Simulation summary

Q: What does r²SCAN with HSE06 band edges give for substitutional platinum on the zirconium site in tetragonal ZrO₂ (in the growth that favours it most, with chemical potentials relative to the elements of 0 eV for Pt and -8.96 eV for Zr) (remark: an unsure finite-size correction; not checked against measurements)?
A: The formation energy with Fermi level at valence band top (charge +6) is -4.88 eV.

Q: What does HSE06 give for substitutional carbon on the hafnium site in ordered Hf₀.₅Zr₀.₅O₂ (P2₁, monoclinic) (an ordered alloy, with the pure elements as reservoirs) (remark: a hybrid suits this metal reservoir poorly; not checked against measurements)?
A: The formation energy with Fermi level at valence band top (charge -2) is 17.52 eV and the formation energy with Fermi level at valence band top (charge -4) is 27.37 eV.

Q: What does r²SCAN with HSE06 band edges give for substitutional copper on the silicon site in 4H-SiC (on the 2b site with 4 C neighbours at a mean 1.89 Å, in the growth that favours it most, with chemical potentials relative to the elements of 0 eV for Cu and -0.59 eV for Si) (remark: an unsure finite-size correction; not checked against measurements)?
A: The formation energy with Fermi level at valence band top (charge -3) is 11.09 eV.

Q: What does r²SCAN with HSE06 band edges + a polaron self-interaction correction give for substitutional potassium on the hafnium site in HfO₂ (Pca2₁, orthorhombic) (in the growth that favours it most, with chemical potentials relative to the elements of -2.26 eV for K and -9.15 eV for Hf) (remark: not converged with the cell's size; not checked against measurements)?
A: The formation energy with Fermi level at valence band top (charge -2) is 8.45 eV.

Q: What does r²SCAN with HSE06 band edges give for substitutional ruthenium on the aluminum site in rhombohedral LaAlO₃ (with chemical potentials relative to the elements of 0 eV for Ru and 0 eV for Al) (remark: not checked against measurements)?
A: The formation energy with Fermi level at valence band top (charge +2) is 1.85 eV, the formation energy with Fermi level at valence band top (charge +1) is 4.00 eV, the formation energy with Fermi level at valence band top (charge 0) is 6.75 eV, the formation energy with Fermi level at valence band top (charge -1) is 10.18 eV and the formation energy with Fermi level in mid gap is 6.66 eV.

Q: What does r²SCAN with HSE06 band edges give for substitutional arsenic on the boron site in zinc-blende BN (in the growth that favours it most, with chemical potentials relative to the elements of 0 eV for As and -1.6 eV for B) (remark: an unsure finite-size correction; not checked against measurements)?
A: The formation energy with Fermi level at valence band top (charge +2) is 2.46 eV and the formation energy with Fermi level in mid gap is 8.25 eV.

Q: What does r²SCAN with HSE06 band edges give for substitutional zirconium on the indium site in wurtzite InN (with chemical potentials relative to the elements of -3.96 eV for Zr and 0 eV for In) (remark: an unsure finite-size correction; not checked against measurements)?
A: The formation energy with Fermi level at valence band top (charge +1) is -1.25 eV and the formation energy with Fermi level in mid gap is -0.92 eV.

Q: What does r²SCAN with HSE06 band edges give for substitutional antimony on the aluminum site in alpha-Al₂O₃ (R3̄c, rhombohedral) (in the growth that favours it most, with chemical potentials relative to the elements of 0 eV for Sb and -4.66 eV for Al) (remark: not checked against measurements)?
A: The formation energy with Fermi level at valence band top (charge +2) is -4.29 eV, the formation energy with Fermi level at valence band top (charge +1) is 0.00 eV, the formation energy with Fermi level at valence band top (charge 0) is 4.17 eV, the formation energy with Fermi level at valence band top (charge -1) is 11.14 eV, the formation energy with Fermi level at valence band top (charge -2) is 18.33 eV and the formation energy with Fermi level at valence band top (charge -3) is 26.86 eV.

Task: estimate the r²SCAN+rVV10 with HSE06 band edges + a hydrogenic model with r²SCAN's band mass result for the copper interstitial in ordered InAs₀.₂₅P₀.₇₅ (P4̄3m, cubic) (an ordered alloy, in the growth that favours it most, with chemical potentials relative to the elements of 0 eV for Cu) (remark: a lower state may be missing; not checked against measurements).
Answer: formation energy with Fermi level at valence band top (charge 0) 1.53 eV

Task: estimate the r²SCAN with HSE06 band edges result for the tungsten interstitial in ordered Ge₀.₂₅Si₀.₇₅ (P4̄m2, tetragonal) (an ordered alloy, in the growth that favours it most, with chemical potentials relative to the elements of -0.93 eV for W) (remark: a lower state may be missing; the defect may not keep this charge in a larger cell; not checked against measurements).
Answer: formation energy with Fermi level at valence band top (charge +2) 4.47 eV and formation energy with Fermi level at valence band top (charge -1) 5.83 eV

Q: What does HSE06 give for substitutional ruthenium on the beryllium site in wurtzite BeO (P6₃mc, hexagonal) (with the pure elements as reservoirs) (remark: a hybrid suits this metal reservoir poorly; not checked against measurements)?
A: The formation energy with Fermi level at valence band top (charge -1) is 14.42 eV, the formation energy with Fermi level at valence band top (charge -2) is 22.14 eV, the formation energy with Fermi level at valence band top (charge -3) is 30.15 eV and the formation energy with Fermi level at valence band top (charge -4) is 38.85 eV.

Q: What does r²SCAN with HSE06 band edges give for substitutional zirconium on the tantalum site in LiNbO3-type LiTaO₃ (in the growth that favours it most, with chemical potentials relative to the elements of -9.04 eV for Zr and -8.51 eV for Ta) (remark: not checked against measurements)?
A: The formation energy with Fermi level at valence band top (charge +3) is -0.71 eV, the formation energy with Fermi level at valence band top (charge +2) is 0.32 eV, the formation energy with Fermi level at valence band top (charge +1) is 1.47 eV, the formation energy with Fermi level at valence band top (charge -1) is 3.15 eV and the formation energy with Fermi level in mid gap is 0.43 eV.